Computed values

Compound	Symmetry	Theory	Result
UN2	Fm-3m	r2SCAN shifted to the HSE06 gap	refractive index at long wavelengths 3.94; electronic permittivity 15.5; refractive index at 589 nm 4.80; onset of direct absorption at 1 per μm 1.76 eV; calculated onset above band gap 0.31 eV; onset of direct absorption at 10 per μm 1.85 eV
C24H34CoN2O10	P-1	r2SCAN+rVV10 shifted to the HSE06 gap	refractive index at long wavelengths 1.61; electronic permittivity 2.59; refractive index at 589 nm 1.63; birefringence at long wavelengths 0.153; birefringence at 589 nm 0.161; Abbe number 55
Al11AgO17	Ama2	r2SCAN shifted to the HSE06 gap	refractive index at long wavelengths 1.65; electronic permittivity 2.73; refractive index at 589 nm 1.67; birefringence at long wavelengths 0.010; birefringence at 589 nm 0.012; Abbe number 68
Mn2Sr2OSe2F2	I4/mmm	r2SCAN shifted to the HSE06 gap	refractive index at long wavelengths 2.13; electronic permittivity 4.53; refractive index at 589 nm 2.21; birefringence at long wavelengths 0.092; birefringence at 589 nm 0.123; Abbe number 17
Rb2NiPu3O12	R-3m	r2SCAN shifted to the HSE06 gap	refractive index at long wavelengths 2.27; electronic permittivity 5.15; refractive index at 589 nm 2.56; birefringence at long wavelengths 0.065; birefringence at 589 nm 0.339; onset of direct absorption at 1 per μm 2.19 eV
Fe2MnPb8F24	P21/c	r2SCAN+U shifted to the HSE06 gap	refractive index at long wavelengths 1.78; electronic permittivity 3.18; refractive index at 589 nm 1.82; birefringence at long wavelengths 0.034; birefringence at 589 nm 0.047; Abbe number 25
α-AgVO3	C2/c	r2SCAN shifted to the HSE06 gap	refractive index at long wavelengths 2.21; electronic permittivity 4.90; refractive index at 589 nm 2.34; birefringence at long wavelengths 0.284; birefringence at 589 nm 0.364; Abbe number 12
LuKCs2As2	Ibam	r2SCAN+rVV10 shifted to the HSE06 gap	refractive index at long wavelengths 2.41; electronic permittivity 5.80; refractive index at 589 nm 2.78; birefringence at long wavelengths 0.135; birefringence at 589 nm 0.240; onset of direct absorption at 1 per μm 1.92 eV
K2Ni(C4O2S2)2·2H2O	P21/c	r2SCAN+rVV10 shifted to the HSE06 gap	refractive index at long wavelengths 1.98; electronic permittivity 3.92; refractive index at 589 nm 2.09; birefringence at long wavelengths 0.640; birefringence at 589 nm 0.778; onset of direct absorption at 1 per μm 2.77 eV
HgSnCl4	C2/c	r2SCAN+rVV10 shifted to the HSE06 gap	refractive index at long wavelengths 2.03; electronic permittivity 4.14; refractive index at 589 nm 2.11; birefringence at long wavelengths 0.223; birefringence at 589 nm 0.260; Abbe number 17
PdLaF6	Fm-3m	r2SCAN shifted to the HSE06 gap	refractive index at long wavelengths 1.56; electronic permittivity 2.45; refractive index at 589 nm 1.67; onset of direct absorption at 1 per μm 2.37 eV; calculated onset above band gap 0.27 eV; onset of direct absorption at 10 per μm 2.55 eV
GaKPo2	I4/mcm	r2SCAN shifted to the HSE06 gap+SOC	refractive index at long wavelengths 3.15; electronic permittivity 9.94; refractive index at 589 nm 3.05; birefringence at long wavelengths 0.556; birefringence at 589 nm 0.861; onset of direct absorption at 1 per μm 1.38 eV
NbAuRb2S4	Fddd	r2SCAN+rVV10 shifted to the HSE06 gap	refractive index at long wavelengths 2.29; electronic permittivity 5.25; refractive index at 589 nm 2.50; birefringence at long wavelengths 0.169; birefringence at 589 nm 0.175; onset of direct absorption at 1 per μm 2.57 eV
CrAgF7	Pnma	r2SCAN shifted to the HSE06 gap	refractive index at long wavelengths 1.96; electronic permittivity 3.84; refractive index at 589 nm 2.25; birefringence at long wavelengths 0.436; birefringence at 589 nm 0.698; onset of direct absorption at 1 per μm 2.39 eV
Mg2Na3H7	I4/mmm	r2SCAN shifted to the HSE06 gap	refractive index at long wavelengths 1.74; electronic permittivity 3.03; refractive index at 589 nm 1.79; birefringence at long wavelengths 0.009; birefringence at 589 nm 0.010; Abbe number 22
Na2Cr2TiSe6	C2/m	r2SCAN shifted to the HSE06 gap	refractive index at long wavelengths 3.04; electronic permittivity 9.24; refractive index at 589 nm 3.07; birefringence at long wavelengths 0.694; birefringence at 589 nm 0.053; onset of direct absorption at 1 per μm 1.37 eV
FeS6F2	P-1	r2SCAN+rVV10 shifted to the HSE06 gap	refractive index at long wavelengths 2.29; electronic permittivity 5.27; refractive index at 589 nm 2.45; birefringence at long wavelengths 0.581; birefringence at 589 nm 0.777; onset of direct absorption at 1 per μm 2.51 eV
Li2MoO3	C2/m	r2SCAN+U shifted to the HSE06 gap	refractive index at long wavelengths 2.21; electronic permittivity 4.90; refractive index at 589 nm 2.35; birefringence at long wavelengths 0.222; birefringence at 589 nm 0.306; onset of direct absorption at 1 per μm 1.97 eV
AgCdGaTe3	Cm	r2SCAN+rVV10 shifted to the HSE06 gap	refractive index at long wavelengths 2.98; electronic permittivity 8.86; refractive index at 589 nm 3.18; birefringence at long wavelengths 0.043; birefringence at 589 nm 0.153; onset of direct absorption at 1 per μm 0.86 eV
AuBrF6	P21	r2SCAN+rVV10 shifted to the HSE06 gap	refractive index at long wavelengths 1.75; electronic permittivity 3.06; refractive index at 589 nm 1.79; birefringence at long wavelengths 0.314; birefringence at 589 nm 0.342; Abbe number 27
BiBa4AsCl2	P2/m	r2SCAN+rVV10 shifted to the HSE06 gap	refractive index at long wavelengths 2.54; electronic permittivity 6.46; refractive index at 589 nm 2.84; birefringence at long wavelengths 0.030; birefringence at 589 nm 0.304; onset of direct absorption at 1 per μm 1.31 eV
thallium pentaphosphide	Pmc21	r2SCAN shifted to the HSE06 gap	refractive index at long wavelengths 3.20; electronic permittivity 10.2; refractive index at 589 nm 3.99; birefringence at long wavelengths 0.126; birefringence at 589 nm 0.253; onset of direct absorption at 1 per μm 1.90 eV
RhCdTlCl6	P312	r2SCAN+rVV10 shifted to the HSE06 gap	refractive index at long wavelengths 1.98; electronic permittivity 3.93; refractive index at 589 nm 2.07; birefringence at long wavelengths 0.019; birefringence at 589 nm 0.034; Abbe number 14
CrAlCa2O5	Ima2	r2SCAN+U shifted to the HSE06 gap	refractive index at long wavelengths 1.85; electronic permittivity 3.43; refractive index at 589 nm 1.88; birefringence at long wavelengths 0.062; birefringence at 589 nm 0.068; Abbe number 41
copper(II) thiocyanate	P-1	r2SCAN+rVV10 shifted to the HSE06 gap	refractive index at long wavelengths 2.24; electronic permittivity 5.02; refractive index at 589 nm 2.73; birefringence at long wavelengths 1.093; birefringence at 589 nm 1.986; onset of direct absorption at 1 per μm 2.29 eV
La2CrN4	Pnma	r2SCAN shifted to the HSE06 gap	refractive index at long wavelengths 2.83; electronic permittivity 8.03; refractive index at 589 nm 3.10; birefringence at long wavelengths 0.170; birefringence at 589 nm 0.230; onset of direct absorption at 1 per μm 2.61 eV
ReCs3H8	I-42m	r2SCAN shifted to the HSE06 gap	refractive index at long wavelengths 1.86; electronic permittivity 3.46; refractive index at 589 nm 1.92; birefringence at long wavelengths 0.033; birefringence at 589 nm 0.052; Abbe number 16
KLi2TlF6	R3	r2SCAN shifted to the HSE06 gap	refractive index at long wavelengths 1.53; electronic permittivity 2.34; refractive index at 589 nm 1.55; birefringence at long wavelengths 0.025; birefringence at 589 nm 0.027; Abbe number 44
Pu2LiNa3S6	C2/m	r2SCAN shifted to the HSE06 gap	refractive index at long wavelengths 2.41; electronic permittivity 5.82; refractive index at 589 nm 3.04; birefringence at long wavelengths 0.324; birefringence at 589 nm 1.041; onset of direct absorption at 1 per μm 1.82 eV
CrAg2GdO4	P-3m1	r2SCAN+U shifted to the HSE06 gap	refractive index at long wavelengths 2.25; electronic permittivity 5.07; refractive index at 589 nm 2.35; birefringence at long wavelengths 0.124; birefringence at 589 nm 0.160; Abbe number 16
Ni3Ag2Cl8	C2/m	r2SCAN+U shifted to the HSE06 gap	refractive index at long wavelengths 1.92; electronic permittivity 3.68; refractive index at 589 nm 1.97; birefringence at long wavelengths 0.016; birefringence at 589 nm 0.020; Abbe number 26
FePbTl2Br6	P-1	r2SCAN+U+rVV10 shifted to the HSE06 gap	refractive index at long wavelengths 2.15; electronic permittivity 4.62; refractive index at 589 nm 2.25; birefringence at long wavelengths 0.050; birefringence at 589 nm 0.058; Abbe number 16